Formula & Symmetry & System & Method & Remark & Result \\
\hline
AlCoTi2 & #123 & - & GGA-PBEsol & doubtful: it includes the strain energy of another functional's geometry & formation energy -0.36 eV per atom \\
Ga3P2As & Imm2 & - & GGA-PBEsol & doubtful & static dielectric constant 13.5 \\
Au7InO4 & #12 & - & r²SCANh & - & computed smallest direct gap 1.453 eV \\
SiGe3O8 & #71 & -2% (001) biaxial strain & GGA-PBE & - & volume 9.0 Å³ per atom \\